Computed values

* tantalum mononitride [P$\bar{6}$m2, no. 187], WC structure, under uniaxial tensile stress along [10$\bar{1}$1]: r2SCAN shortest interatomic distance d(Ta–N) at the highest stress for pairs that were neighbours before straining 2.19 Å, longest Ta-N distance at maximum stress among pairs that are neighbours in the undeformed lattice 2.58 Å
* ruthenium metal [P6$_{3}$/mmc, no. 194], uniaxial deformation normal to the (0001) planes, Poisson effect suppressed: PBEsol (remark: past the first instability in r2SCAN) true stress in tension at 9% strain 44.3 GPa, true stress in tension at 12% strain 52.3 GPa, true stress in tension at 15% strain 57.2 GPa, true stress in tension at 18% strain 59.2 GPa, true stress in tension at 21% strain 58.8 GPa, true stress in tension at 24% strain 57.4 GPa
* gaseous CH2(SiMe3)2⁺, doublet, cation of: bis(trimethylsilyl)methane: ωB97X-D3(BJ) zero-point vibrational energy 6.794 eV
* Ir [Fm-3m], interstitial C at the 1/2⟨110⟩ 60° dislocation, Burgers vector 1/2⟨110⟩, line along ⟨110⟩, glide plane (111), one defect per 8.1 Å of line: RPBE on PBEsol geometries (remark: the same calculation in r2SCAN missed its lab check in other metals) defect–dislocation binding energy, positive for attraction 1.36 eV
* electron-impact ion-pair formation from gas-phase Mo(C$_{6}$H$_{6}$) giving C$_{6}$H$_{6}$⁺ + Mo⁻: ωB97M-V//ωB97X-D3(BJ) (remark: not checked against measurements) thermochemical threshold E$_{th}$(0 K) 9.64 eV
* 4H-SiC(0001), with one H on each top Si atom, after adsorbing 8.1 H per nm², removal of one surface atom as SiH3(g), 0.98 nm² cell: rev-vdW-DF2//r2SCAN+rVV10 (remark: not checked against measurements; a rebuilt layer, which a real surface needn't reach; an upper bound; on the hexagonally stacked one of this polytype's two terraces) ΔE$_{removal}$ at the most favorable site found, with any ligands drawn from the surface 3.21 eV
* fluorinated monoclinic HfO$_{2}$($\bar{1}$11) surface with 18.3 F atoms per nm², one impact of a neutral 25 eV H atom, incident at 90° to the surface plane, undeflected path 1.14 Å from F and 1.30 Å from Hf, respectively 1.0 Å above and 0.5 Å below the highest host atom, depth positive below that atom, target temperature 0 K: r2SCAN molecular dynamics (remark: one trajectory, not a mean) distance from the projectile to the nearest atom at 5.7 fs 1.31 Å, distance from the projectile to the nearest atom at 6.7 fs 1.04 Å, distance from the projectile to the nearest atom at 14.8 fs 1.14 Å, distance from the projectile to the nearest atom at 25.5 fs 1.10 Å, distance from the projectile to the nearest atom at 30.4 fs 0.58 Å, distance from the projectile to the nearest atom at 34.3 fs 1.08 Å
* TiN (100), bare, bis(cyclopentadienyl)ruthenium adsorbed, surface cell area 1.16 nm²: r2SCAN+rVV10 shift in the slab cell's dipole moment caused by adsorption (positive end towards vacuum counted as positive) 0.23 e Å, work function change ΔΦ on adsorption -0.38 eV, ΔZPE for adsorption 0.00 eV, entropy of adsorption in the harmonic approximation at 250 °C and 1 bar -152 J/(mol K)
* pristine Cu(111), ordered monolayer of the alkyne C12H5F17 (R-C≡CH → RCC* + ½ H2, R = 1H,1H,2H,2H-perfluorodecyl), 2-molecule cell, 3.64 molecules/nm²: rev-vdW-DF2 (remark: this kind of calculation missed its lab check; such tilts were far too large) mean tilt angle θ of the tails relative to the surface normal 31.5 °
* wurtzite Al0.75Sc0.25N with Y on 8.33% of the cation sites, (0001) film at +1% biaxial strain, one quasi-random Al32Sc12Y4N48 cell: r2SCAN (remark: the same calculation in r2SCAN+rVV10 missed its lab check) thickness-mode electromechanical coupling coefficient kt² 20.4 %
* gaseous SbFBr⁻, anion of: bromofluoroantimony: ωB97M-V//ωB97X-D3(BJ) (remark: a ground state's spin is unsure) spin degeneracy of the electronic ground state 1
* gas-phase reaction Si(NMe2)3(NiPr2) → Si(NMe2)3 + NiPr2: a collision-limit estimate on r2SCAN-D4//PBE0-D3(BJ) (remark: not checked against measurements) log10 of the upper-bound first-order rate constant (s⁻¹) in the high-pressure limit at 200 °C -16.1, log10 of the upper-bound first-order rate constant (s⁻¹) in the high-pressure limit at 300 °C -9.5, log10 of the upper-bound first-order rate constant (s⁻¹) in the high-pressure limit at 400 °C -4.9
* clean Ge$_{0.875}$Sn$_{0.125}$(001)-(2×1) with a$_{in}$-plane = a_Ge (ε = −1.9%), reaction PH3(g) → PH2* + H* (dissociative adsorption) at the two atoms of one dimer (bare Ge and bare Ge), 2.56 nm² supercell: RPBE//r2SCAN+rVV10 (remark: not checked against measurements; one random arrangement of the alloy) precursor-state adsorption energy before reaction (negative = bound) -0.39 eV, energy change on going from the separated reactants to the product -0.81 eV
* adsorbate-free anatase TiO$_{2}$(101), ordered monolayer of the sulfonic acid C6H6O3S (R-SO3H → RSO3* + H*, R = phenyl, H* on a surface anion): rev-vdW-DF2 (remark: this kind of calculation missed its lab check) packing density with the lowest energy per molecule among 2.58, 3.45 and 5.17 2.58 molecules/nm²
* the gas-phase dissociation GeH2Cl2⁺ → GeHCl2⁺ + H: ωB97M-V//ωB97X-D3(BJ) (remark: not checked against measurements) dissociation energy at 0 K 0.64 eV
* gallium(III) arsenide [F$\bar{4}$3m, no. 216], S_As substitutional defect in the As core of a 60° full dislocation, Burgers vector 1/2⟨110⟩, line along ⟨110⟩, glide plane (111), core structure: glide set, with a 5/7 ring and a single period, one defect per 16.0 Å of line: r2SCAN (remark: this method missed its lab check in Si; includes the potential of a charged line, which depends on the cell) defect–dislocation interaction energy at defect charge q = +1, with attraction counted as positive 0.58 eV
* the reaction Mo(Cp)* + O* → Mo(cyclo[CCHCHCHCH])* + OH* on Mo(111): optB88-vdW//rev-vdW-DF2 (remark: the same calculation in rev-vdW-DF2 missed its lab check) activation energy relative to the separately adsorbed reactants 1.45 eV
* wurtzite aluminium nitride [P6$_{3}$mc, no. 186], calcium substitutional on aluminum, overall spin moment 2 μB when the defect charge is +1, 1 μB when it is 0: HISS (remark: such values missed their lab check) vertical transition energy for radiative electron capture, initial charge state +1 4.78 eV, vertical optical transition energy for electron ionization at q = 0 6.61 eV, vertical valence-band-to-defect transition energy, initial charge +1 1.83 eV
* bond cleavage in isolated BF(NH$_{2}$)⁻ giving BF + NH$_{2}$⁻: ωB97M-V//ωB97X-D3(BJ) (remark: not checked against measurements) dissociation energy at 0 K 3.09 eV
* amorphous SiO$_{2}$ surface with OH groups at a density of 4.1 nm⁻², following the adsorption step Ru(PhEt)(Et-chd) + O-H* → O-Ru(PhEt)(Et-chd·H)*, reaction Ru(PhEt)(Et-chd·H)* + H2 → RuH(PhEt)(Et-chd·H)* + H* (with that H on an atom that held the fragment), surface cell area 1.45 nm²: ωB97M-V//r2SCAN+rVV10 (remark: not checked against measurements; a product has no bond to the surface, and might desorb; one patch of a glass that a learned potential made; other bonds change too; the precursor's own reaction is doubtful; the slab has a lower form) E(adsorbed products) − E(separated reactants) -0.36 eV
* adsorbed TiI4 on the silicon-terminated (111) surface of C54-phase TiSi2 already bearing 10.3 chlorine adatoms per square nanometer, surface cell area 1.36 nm²: rev-vdW-DF2 (remark: this method missed its lab check on clean surfaces; the surface itself rearranges; the layer rearranges into a lower form than its reference; it may split as it lands; an adsorbed state may be short-lived; the layer has a lower arrangement that the search missed; may include a further rebuilding of the surface; it binds differently on the clean surface) weakening of adsorption relative to the clean surface (positive if weaker) 0.91 eV
* cubic yttrium(III) oxide [Ia$\bar{3}$, no. 206], defect pair of a nitrogen substitutional on oxygen and an yttrium vacancy, charge-state-specific ground-state geometry: HSE06 (remark: the supercell may bias an open shell's anisotropy; not checked against measurements) lowest (most negative or least positive) strain derivative of the formation energy among defect orientations, (001) biaxial tension, q = 0 -96 meV/%, max. slope of formation energy vs. (001) biaxial tensile strain across orientational variants of the defect, charge 0 19 meV/%, dE_f/dε for uniaxial stress ∥ [110] (ε > 0 in tension, q = 0, min. over orientations) -65 meV/%, highest slope of formation energy vs. tensile strain among defect orientations, uniaxial stress along [110], charge 0 80 meV/%
* Si$_{0.5}$Ge$_{0.5}$(100)-(2×1) bearing one H on each dimer atom, following adsorption of 0.8 HCl per square nanometre, 1.23 nm² supercell: HSE06//r2SCAN+rVV10 (remark: a rebuilt layer, which a real surface needn't reach; one random arrangement of the alloy; r2SCAN+rVV10 missed its lab check on level shifts) highest occupied energy level of the slab with respect to vacuum -5.47 eV, lowest unoccupied state of the slab, referenced to the vacuum level -3.58 eV
* reaction 3 Mo(N(CH3)2)4(g) + SiCl4(g) → Mo3Si(s) + 12 CH3NCH2(g) + 4 H2(g) + 4 HCl(g): rev-vdW-DF2 (remark: this method missed its lab check, putting depositions too far uphill) reaction energy (electronic) 11.39 eV, reaction free energy at 200 °C with each gas at 1 bar -1.93 eV, reaction free energy at 300 °C with each gas at 1 bar -4.28 eV, reaction free energy at 400 °C with each gas at 1 bar -6.65 eV